Q: What does r2SCAN ΔSCF on r2SCAN+rVV10 geometries give for an In atom (bonded to 3 C, and to O of the surface) of intact adsorbed (3-dimethylaminopropyl)dimethylindium on amorphous InGaZnO4 surface at a coverage of 6.9 OH per nm² (coverage 0.86 per nm²) (remark: its lab check passed, but had no case like this; one small patch, and a learned potential made the glass; the surface is metastable, as it has a lower form; partly dissociated, with a bond stretched by over 18%; its calibration, in a metal, may not carry over; a bond of the surface opens)?
A: The core-level In 3d5/2 binding energy (from the vacuum level of the adsorbate-free surface, calibrated to one measured line) is 448.55 eV.

Q: What does DFT (r2SCAN) give for chromium diffusion via vacancies in orthorhombic ZrSi2 [#63] (on Zr's site, paired with a vacancy of Zr, axes c < a < b) (remark: not checked against measurements; an upper bound; activation energies built on it missed their lab check)?
A: The migration barrier (along [100]) is 4.05 eV, the upper bound on the migration barrier (within the (010) plane) is 4.15 eV, the upper bound on the migration barrier (in all three dimensions) is 5.27 eV and the top of the highest hop in which the guest moves (above the lowest guest-vacancy pair) is 2.95 eV.

Q: What does r2SCAN on HSE06 geometries give for titanium incorporated on the hafnium sublattice neighboring lanthanum incorporated on the hafnium sublattice in HfZrO4 [#7] (polar orthorhombic phase, Hf and Zr in alternate (001) planes, charge 0, spin 1/2, about C1 symmetry, nucleus: Zr with 7 O at 2.03 to 2.29 Å, 2.26 Å from the atom with the most spin) (remark: a lower, rearranged state exists)?
A: The net spin on the atom (in its Voronoi cell) is -0.006 electrons.

Q: What does ωB97X-D3(BJ) give for the gas-phase ligand exchange Ni(acac)2 + Al(CH3)3 → Ni(acac)(CH3) + Al(acac)(CH3)2 (acac: acetylacetonate)?
A: The Al-C distance (reacting bond in the second reactant) is 1.96 Å, the Al-C Mayer bond order (reacting bond in the second reactant) is 1.05 and the Hirshfeld charge on the Al in the second reactant is 0.59 e.

Task: estimate the HSE06 + one-dimensional multiphonon theory result for silicon incorporated on the hafnium sublattice in ferroelectric orthorhombic HfO2 (net spin 1 μB at charge +1 and 0 μB at charge 0) (remark: from an extrapolated curve; such values missed their lab check badly, and real capture can be far faster).
Answer: direct multiphonon capture cross-section at 150 K (hole capture at charge 0) 3.6e-15 cm²

Task: estimate the RPBE//r2SCAN+rVV10 result for the reaction Zr(N2H4)* + N2H4(g) → Zr(N2H4)2* at the added Zr atom (originally bonded to 6 F) on β-ZrF4(100) + 1 ZrF4 unit (1.54 nm² cell) (remark: not checked against measurements; a state may be metastable).
Answer: reaction energy of the ligand's uptake -0.63 eV

Q: What does LAK on r2SCAN geometries give for an O atom (bonded to 3 In and 1 Zn; 3.51 Å from the defect) at an O vacancy (charge +2; the missing O was bonded to 4 Zn; nearest metals Zn at 2.0 Å, Zn at 2.1 Å, Zn at 2.1 Å, Zn at 2.3 Å and Ga at 3.3 Å) in amorphous mixed oxide of indium, gallium and zinc in the atomic proportions 5:1:6 (remark: such values missed their lab check; a learned potential made the glass; the sign means little, as η is near 1)?
A: The quadrupole coupling C_Q of ¹⁷O is -2.26 MHz.

Q: What does transition-state theory on r2SCAN+rVV10 give for an adsorbed Ir monomer on Au(111) stretched biaxially by 1.5% (remark: not checked against measurements; functionals disagree on its spin; the prefactor is assumed, and may be tenfold off)?
A: The rate per path of exchange with a surface atom (25 °C) is 420 s⁻¹, the rate per path of exchange with a surface atom (100 °C) is 39000 s⁻¹, the rate per path of exchange with a surface atom (250 °C) is 6.8e+06 s⁻¹ and the rate per path of exchange with a surface atom (400 °C) is 1.2e+08 s⁻¹.

Q: What does RPBE//rev-vdW-DF2 give for SiHI3 adsorbed on Ni-terminated δ-Ni2Si(100) (axes b < a < c) precovered with 2.9 PF3 per nm² (1.05 nm² cell) (remark: the same calculation in rev-vdW-DF2 missed its lab check on clean surfaces; the layer rearranges into a higher form than its reference, and a lower one may exist; an adsorbate has partly split; an adsorbed state may be short-lived)?
A: The adsorption energy (negative if bound) is -0.23 eV.

Task: estimate the DFT (LDA) result for (Li, Ti)-codoped w-AlN with Li on 2.08% and Ti on 4.17% of cation sites (stress-free, one quasi-random Al45Ti2LiN48 cell, uniform polarization reversal through the layered hexagonal structure) (remark: not checked against measurements).
Answer: switching barrier 144.2 meV per formula unit, energy of the reversed state relative to the start, with the dopants left in place -1.1 meV per formula unit and spontaneous polarization (half the charge switched along c) 133.6 μC/cm²

Q: What does rev-vdW-DF2//r2SCAN+rVV10 give for the reaction O-AlMeCl* + H → O-AlCl(CH2)* + H2 (hydrogen abstraction by a radical; following O-H* + AlMe2Cl → O-AlMeCl* + CH4; the grafted Al is bonded to one O and one OH of the surface) on (101) surface of α-cristobalite SiO2 with 4.9 Q³ silanols per nm² (1.63 nm² cell) (remark: not checked against measurements)?
A: The activation barrier (from the adsorbed state) is 0.10 eV, the transition-state energy (relative to the separated reactants) is 0.04 eV, the reverse barrier (from the adsorbed products) is 0.30 eV and the overall barrier (largest rise from any state to a later one, desorption included) is 0.10 eV.

Q: What does PBEsol on HSE06 geometries give for a ruthenium interstitial in 4H-SiC (4H polytype, charge -1, spin 1/2, about C1 symmetry, nucleus: Si with 4 C at 1.86 to 2.00 Å and 1 Ru at 2.29 Å, 2.29 Å from the atom with the most spin)?
A: The net spin on the atom (in its Voronoi cell) is 0.008 electrons.